Ti$_{2}$TaBa$_{3}$O$_{9}$ (space group P4/mmm, #123), (001)-plane biaxial strain: -1% by PBEsol -> density of states within about 0.4 eV of the Fermi level 0.181 states/eV per atom, energy relative to the unstrained cell 3.416 meV/atom, mean in-plane stress, positive in tension -4.015 GPa
CoPtSi2 (space group Pm), at 12 GPa by LDA -> density of states within about 0.4 eV of the Fermi level 0.242 states/eV per atom
Cu$_{2}$MgO$_{3}$ (space group P4mm, #99), under 3 GPa pressure by rev-vdW-DF2 (remark: doubtful) -> density of states within about 0.4 eV of the Fermi level 0.318 states/eV per atom
Zn$_{13}$Na (space group Fm$\bar{3}$c, #226) by PBEsol -> density of states within about 0.4 eV of the Fermi level 0.158 states/eV per atom
MoReO$_{6}$ (space group P4/mnc, #128) by LDA (remark: doubtful) -> density of states within about 0.4 eV of the Fermi level 0.141 states/eV per atom
nickel monosulfide (space group P6$_{3}$/mmc, #194), fixed CuS cell by PBEsol -> density of states within about 0.4 eV of the Fermi level 1.095 states/eV per atom, spin polarisation near the Fermi level -7.69 %, largest spin moment on one atom 0.228 μB; vs experimental value: unstrained NiS (B8 (NiAs type), P63/mmc): ordered moment 1.5 μB (for Ni, at 0 K)
Al$_{5}$Rh$_{2}$ (space group P6$_{3}$/mmc, #194) by LAK -> density of states within about 0.4 eV of the Fermi level 0.149 states/eV per atom
HfTi7Si8 (space group Pm) by WC -> density of states within about 0.4 eV of the Fermi level 0.402 states/eV per atom